First-principles data

| formula | case | theory | remark | A_iso(¹⁹⁵Pt) [MHz] |
|---|---|---|---|---|
| AlN (aluminum nitride) | Pt_Al center, charge +1, spin 1, about C3v symmetry, nucleus: Pt with 4 N at 2.03 to 2.05 Å, part of the defect and with the most spin | DD-PBE0 on HSE06 geometries | transition-metal guests' couplings missed their lab check; much of the isotropic part may be the PAW potential's error; the orbital term is left out, and may be large | -878 |
| Si (silicon) | Sn_Si-Pt_Si complex, charge +1, spin 1/2, about Cs symmetry, nucleus: Pt with 3 Si at 2.34 to 2.35 Å and 1 Sn at 2.59 Å, part of the defect, 2.35 Å from the atom with the most spin | r²SCAN on HSE06 geometries | transition-metal guests' couplings missed their lab check; much of the isotropic part may be the PAW potential's error; the orbital term is left out, and may be large; in a test radical the isotropic part was over 25% off the all-electron value | -298 |